In-doped 3C-SiC (F-43m) with 6.25% of the Si sites substituted (3.0×10²¹ cm⁻³), periodic array of neutral dopants, at the undoped r2SCAN lattice, no spin-orbit coupling by DFT (r2SCAN) (remark: not checked against measurements) -> shift on doping of the lowest level into which the valence band edge splits -0.625 eV, spectral weight of the lowest level into which the valence band edge splits 25 %, shift on doping of the second-lowest level into which the valence band edge splits 0.250 eV, spectral weight of the second-lowest level into which the valence band edge splits 68 %
low-density a-InGaZnO₄ model with ρ = 4.75 g·cm⁻³, O atom (bonded to 2 In and 2 Zn at 1.99 to 2.19 Å), defect-free, quenched sample 6 by r2SCAN with semicore states (remark: such values missed their lab check; a learned potential made the glass) -> quadrupole coupling C_Q of ¹⁷O -2.01 MHz
NH* + O* → OH* + N* on the Si-terminated PtSi(011) surface (b < a < c) by optB88-vdW//rev-vdW-DF2 (remark: the same calculation in rev-vdW-DF2 missed its lab check; the surface itself rearranges; the barrier may be too low, as DFT didn't follow the whole path) -> activation barrier from the separately adsorbed reactants 1.31 eV
surface reaction RuH₂(PF₃)₂_ads → RuH₂(PF₃)_ads + PF₃_ads on RuAl(100), Al termination by rev-vdW-DF2 (remark: this method missed its lab check) -> activation barrier from the adsorbed reactant 1.74 eV
the gas-phase dissociative electron attachment e⁻ + SiH3SiH → SiH + SiH3⁻ by B2GP-PLYP-D3(BJ)//ωB97X-D3(BJ) (remark: not checked against measurements) -> thermochemical threshold energy at 0 K 1.32 eV
Al(acac)I adsorbed on Al/Sc-terminated Al3Sc(111), acac: acetylacetonate by rev-vdW-DF2 (remark: some starts fell apart, so it may be short-lived) -> longest C-C bond length within the adsorbate 1.52 Å, longest C-O bond length within the adsorbate 1.47 Å, Al-I bond length within the adsorbate 2.61 Å
β-ZrF₄(100) surface, reaction Zr(CH3)4* → Zr vacancy + Zr(CH3)4(g) at a top Zr atom (originally bonded to 6 F), 1.54 nm² cell by ωB97M-V//r2SCAN+rVV10 (remark: not checked against measurements) -> desorption energy of the etch product 2.24 eV
threefold-coordinated Si atom (O_3≡Si•) near the interface of SiO₂ on polar 4H-SiC faces, 4.6 Å into the amorphous SiO2 from interface 1, the Si face, (0001), of 4H-SiC against SiO2, total charge 0, reaction: Si• + H2O → Si-OH + H by DFT (r2SCAN) (remark: one path at one site in one model; a higher saddle may be missing; more than one step, with one saddle converged; not checked against measurements) -> forward barrier 0.59 eV, reverse barrier 1.07 eV
C (carbon) [Fd3̄m], nearest-neighbor B_C–B_C pair, charge 0, atom: C with 1 B at 1.53 Å and 3 C at 1.53 to 1.57 Å, 1.5 Å from the defect by PBEsol ΔSCF on r2SCAN geometries (remark: such values missed their lab check) -> core-level C 1s binding-energy shift (relative to the perfect crystal) -0.95 eV
the gas-phase dissociation nPrCOOH⁺ (rearranged) → CH2C(O)OH⁺ (rearranged) + C2H5, parent molecule: butyric acid by ωB97M-V//ωB97X-D3(BJ) (remark: not checked against measurements) -> dissociation energy at 0 K 2.44 eV
Nb [Im-3m], Cd on Nb's site by LAK + defect scattering theory -> residual resistivity in the dilute limit 4.78 μΩ cm per at.%
gas-phase ligand exchange between Ga(CH₃)₃ and SiH₂Cl₂ to form GaH(CH₃)₂ and SiHCl₂CH₃ by r2SCAN-D4//ωB97X-D3(BJ) (remark: not checked against measurements) -> activation enthalpy at 298 K (from separated reactants, singlet path) 69.1 kJ/mol
the reaction SiHN(CH3)2* → SiN(CH3)2* + H* on Ni/Si-terminated NiSi(111) by r2SCAN+rVV10//rev-vdW-DF2 (remark: the same calculation in rev-vdW-DF2 missed its lab check) -> activation barrier from the adsorbed reactant 0.64 eV
non-crystalline In–Ga–Zn oxide with [In]:[Ga]:[Zn] = 10:1:1, O atom (bonded to 4 In at 2.05 to 2.62 Å), defect-free, quenched sample 3 by HSE06 on r2SCAN geometries (remark: such values missed their lab check; a learned potential made the glass) -> quadrupole coupling C_Q of ¹⁷O 4.11 MHz
gas-phase reaction Hf(CH3)2Cp2 + HOSiH2OSiH2OH → Hf(OSiH2OSiH2OH)(CH3)Cp2 + CH4, second reactant: a molecular model of a pair of neighbouring silanols; surface modeled: silica by PW6B95-D3(BJ)//ωB97X-D3(BJ) (remark: not checked against measurements) -> reaction enthalpy at 298 K -210.9 kJ/mol
gaseous CrI3 by ωB97M-V//PBE0-D3(BJ) -> ground-state spin multiplicity 4